First-principles data

cesium tetrabromopalladate(II) (Cs₂PdBr₄) (#123) by DD-r2SCANH with spin-orbit coupling → computed VBM–CBM gap 4.40 eV
RuThSi (#129) by r²SCAN → computed VBM–CBM gap 0.00 eV